According to TASK on r2SCAN geometries, P4̅m2 InAlP2 with Ge at 1.4×10²¹ cm⁻³ on 6.25% of P sites (periodically doped ordered alloy, neutral impurities, r2SCAN cell parameters from before doping, excluding SOC) (remark: not checked against measurements; its carriers are neither clearly free nor bound; the valence band edge is ill-defined) has a shift on doping of the fourth-lowest level into which the valence band edge splits (minority spin) of 0.682 eV and a spectral weight of the fourth-lowest level into which the valence band edge splits (minority spin) of 29 %.